Computed values

Q: What does ωB97X-D3(BJ) give for the reactant complex of the gas-phase reaction HfCp2Cl2 + SiH3NHSiH3 → Hf(N(SiH3)2)CpCl2 + CpH (singlet; second reactant: a molecular model of an imide bridge; surface modeled: silicon nitride)?
A: The H-C distance (bond that the reaction forms) is 3.41 Å and the H-C Mayer bond order (bond that the reaction forms) is 0.00.

Task: estimate the B2GP-PLYP-D3(BJ)//ωB97X-D3(BJ) result for the gas-phase dissociation SiCl2Br2 → SiClBr2 + Cl (remark: not checked against measurements).
Answer: bond dissociation energy at 0 K 4.47 eV

Q: What does RPBE on r²SCAN geometries give for Mo_Ta at the unstable stacking fault along the 1/2[1-11] slip path on (110) in cubic tantalum metal (Ta) (space group Im-3m) (remark: not checked against measurements)?
A: The segregation energy (on the site nearest the fault plane, negative if bound) is 0.199 eV and the segregation energy (on the lowest site near the fault, negative if bound) is 0.003 eV.

Task: estimate the ωB97M-V//r²SCAN+rVV10 result for AlMe3 adsorbed on Si0.5Ge0.5(100)-(2×1), with one H on each dimer atom (molecular adsorption, coverage 0.82 nm⁻²) (remark: not checked against measurements; one random arrangement of the alloy; at best metastable, as a reacted form is lower in r2SCAN+rVV10).
Answer: adsorption energy (against half a free Al2Me6 molecule) -0.12 eV

Q: What does r²SCAN+rVV10 give for aluminum- and scandium-doped Pca2_1 HfO2 with the two dopants on 3.12% and 3.12% of the cation sites respectively and 1.56% of the O sites vacant for charge compensation (cell relaxed to zero stress, single Hf30AlScO63 SQS, all units switched together through Pbcm, oxygen penetrating the cation planes)?
A: The volume per cation site (at the transition state) is 32.13 Å³ and the calculated band gap (at the transition state) is 3.82 eV.

Q: What does HSE06 on r²SCAN geometries give for an O atom (bonded to 4 In; 3.50 Å from the defect) at an O vacancy (charge 0; the missing O was bonded to 2 In and 1 Ga; nearest metals Ga at 1.6 Å, In at 2.2 Å, In at 2.6 Å, Ga at 3.0 Å and In at 3.6 Å) in amorphous In-Ga oxide (In:Ga = 3:1) (remark: such values missed their lab check; a learned potential made the glass)?
A: The quadrupole coupling C_Q of ¹⁷O is -2.34 MHz.

Q: What does r²SCAN+rVV10 give for CoCp(CO)2 adsorbed on hydroxylated bixbyite Y2O3(111), with 3.1 bridging OH per nm² (molecular adsorption, coverage 0.52 nm⁻²) (remark: not checked against measurements; a bond of the surface opens)?
A: The adsorption energy (negative if bound) is -1.75 eV.

Task: estimate the rev-vdW-DF2 result for the band of the bend of CH bonded to two C and Hf (mixed with the C-C stretch of CH bonded to two C and Hf; the 4th highest in wavenumber of 6 such; 2 modes per cell) at the reacting site after the step O-H* + O-Hf(C5H5)(NMe2)2* → (O)2Hf(C5H5)(NMe2)* + HNMe2 (earlier: HfCp(NMe2)3 binds at O-H and loses NMe2 as HNMe2) on OH-terminated amorphous SiO2 (4.1 OH nm⁻²) (A_cell = 1.5 nm²) (remark: such values missed their lab check in r2SCAN+rVV10; one small patch, and a learned potential made the glass; the product may have lower forms).
Answer: harmonic wavenumber (intensity-weighted mean) 1007 cm-1

Q: What does r2SCAN give for Ru incorporated on the C sublattice in tetragonal CNTi2 (space group I41/amd) (ordered alloy) (remark: not checked against measurements)?
A: The solution energy (against bulk Ru and diamond) is 6.67 eV.

Q: What does PBEsol on HSE06 geometries give for C in an interstitial position in baddeleyite (zirconium oxide) (charge -1, spin 1/2, about C1 symmetry, nucleus: O with 3 Zr at 2.06 to 2.10 Å, 3.58 Å from the atom with the most spin) (remark: this charge is never the stable one)?
A: The isotropic ¹⁷O hyperfine coupling a is -3.91 MHz, the axial ¹⁷O hyperfine coupling b (A∥ = a + 2b) is -3.52 MHz, the quadrupole coupling eQVzz/h of ¹⁷O is -0.84 MHz and the net spin on the atom (in its Voronoi cell) is 0.024 electrons.

Q: What does HSE06 on r²SCAN geometries give for Ta-substituted β-Ga2O3 (C2/m, Ta on Ga sites, Ta/(Ta+Ga) = 4.17 at.%, 1.6×10²¹ cm⁻³) (periodically repeated neutral dopants, site with 6 O neighbors, r2SCAN lattice constants of the pristine host, no SOC) (remark: not checked against measurements; one dopant per cell can't show mixed charge states)?
A: The number of free electrons per dopant is 1.

Q: What does ωB97M-V//ωB97X-D3(BJ) give for gaseous GaMe2(dmp) (name: (3-dimethylaminopropyl)dimethylgallium)?
A: The change in the cation's energy on relaxing from the neutral's geometry is -1.05 eV.

Task: estimate the LAK result for hexagonal InS2Ta (space group P63/mmc) (cell and coordinates from the r²SCAN meta-GGA) (remark: without dispersion, so weakly bound layers or chains may lie too far apart).
Answer: ballistic conductance per area (across the (0001) plane) 0.209 ×10¹⁵ S/m², ballistic conductance per area (across the (10-10) plane) 0.400 ×10¹⁵ S/m², ballistic conductance per area (across the (11-20) plane) 0.394 ×10¹⁵ S/m² and ballistic conductance per area (across the (10-11) plane) 0.403 ×10¹⁵ S/m²

Task: estimate the r2SCAN result for an In atom (neighbours O at 2.11, 2.12, 2.17, 2.20, 2.23 and 2.48 Å; nearest metal Ga at 3.01 Å; 5.54 Å from the defect) at an O vacancy (charge +1; the missing O was bonded to 2 Ga and 1 Zn; nearest metals Ga at 1.7 Å, Zn at 2.9 Å, Ga at 3.0 Å, Ga at 3.1 Å and Ga at 3.3 Å) in amorphous In-Ga-Zn oxide (In:Ga:Zn = 1:3:2) (remark: a learned potential made the glass; this form is never the stable one in HSE06).
Answer: net s spin on the atom (in its PAW sphere) 0.002 electrons, net p spin on the atom (in its PAW sphere) 0.001 electrons and net d spin on the atom (in its PAW sphere) 0.001 electrons

Q: What does B2GP-PLYP-D3(BJ)//ωB97X-D3(BJ) give for the gas-phase dissociative electron attachment e⁻ + nPrCHO → CH3CH2CHCHO + H⁻ (parent molecule: butanal) (remark: not checked against measurements)?
A: The thermochemical threshold energy at 0 K is 3.25 eV.

Task: estimate the DD-PBE0 on HSE06 geometries result for Si on Ga's site next to a vacancy of Ga in InGaZnO4 (space group P2/m) (Ga and Zn ordered in rows, charge -1, spin 1/2, about C1 symmetry, nucleus: Zn with 4 O at 1.97 to 2.00 Å, 2.0 Å from the atom with the most spin) (remark: this charge is never the stable one).
Answer: quadrupole coupling eQVzz/h of ⁶⁷Zn 10.2 MHz and net spin on the atom (in its Voronoi cell) 0.002 electrons

Task: estimate the CCSD(T)//PBE0-D3(BJ) result for the gas-phase reaction AlH(NMe2)2 → AlH(NMe2) + NMe2 (remark: not checked against measurements).
Answer: bond dissociation enthalpy at 298 K 386.0 kJ/mol

Task: estimate the RPBE//rev-vdW-DF2 result for atomic Cl adsorbed on Ru(0001) precovered with 6.9 Cl per nm² (1.02 nm² cell) (remark: the same calculation in rev-vdW-DF2 missed its lab check on clean surfaces).
Answer: adsorption energy (negative if bound) -2.09 eV and change in adsorption energy from the clean surface (positive if weaker) 1.31 eV

Q: What does rev-vdW-DF2 give for PFO_ads on rhodium (211)?
A: The shortest bond from adsorbate O to surface Rh is 2.12 Å, the shortest bond from adsorbate P to surface Rh is 2.24 Å, the O-P bond length within the adsorbate is 1.57 Å and the P-F bond length within the adsorbate is 1.60 Å.

Task: estimate the HSE06 on r²SCAN geometries result for Ge (Fd-3m) with Sn on 1.56% of the Ge sites (6.8×10²⁰ cm⁻³) (periodic array of neutral dopants, at the undoped r2SCAN lattice, no spin-orbit coupling, conduction band edge taken at L) (remark: not checked against measurements).
Answer: dopant scattering potential for electrons (rms matrix element times cell volume, between states 0.96 Å⁻¹ apart and 0.02 eV from the band edge) 60 eV Å³

Task: estimate the RPBE//rev-vdW-DF2 result for monatomic oxygen adsorbed on the (111) facet of Ir after adsorption of ethyl-Cp groups to an areal density of 1.2 nm⁻² (lateral cell area: 1.61 nm²) (remark: the same calculation in rev-vdW-DF2 missed its lab check on clean surfaces; the clean surface's cell may differ in width).
Answer: change in adsorption energy from the clean surface (positive if weaker) 0.05 eV

Task: estimate the r²SCAN+rVV10 result for the β-Si3N4(0001) surface bearing 6.0 NH2 and 6.0 NH per nm², with adsorbed HBr (molecular adsorption, coverage 0.67 nm⁻²) (remark: at best metastable, as a reacted form is lower in r2SCAN+rVV10).
Answer: net Bader charge on the adsorbate -0.01 e and vacuum level shift on adsorption -0.09 eV

Task: estimate the DD-PBE0 result for interstitial H in non-crystalline In-Zn oxide of metal ratio In:Zn = 1:1 (electron chemical potential at the CBM, ½H2 as the reservoir) (remark: a learned potential made the glass; the activation energy is too high, to judge by measurements).
Answer: standard deviation over samples of the lowest formation energy plus long-range migration barrier (charge +1) 0.09 eV

Q: What does unimolecular rate theory on ωB97M(2)//PBE0-D3(BJ) give for gaseous Al(N(CH3)2)I2 (10 Pa in 100 Pa of N2) (remark: the same calculation in ωB97M-V missed its lab check on main-group rates)?
A: The log10 of the total one-step unimolecular decomposition rate in s⁻¹ (100 °C) is -10.5, the log10 of the total one-step unimolecular decomposition rate in s⁻¹ (200 °C) is -5.4, the log10 of the total one-step unimolecular decomposition rate in s⁻¹ (300 °C) is -2.1, the log10 of the total one-step unimolecular decomposition rate in s⁻¹ (400 °C) is 0.3 and the temperature at which the total one-step unimolecular decomposition rate reaches 0.01 s⁻¹ is 305 °C.